DFT results

We ran HSE on Ag2BaCrS4 (space group I222) and found that its calculated band-gap energy is 0.61 eV.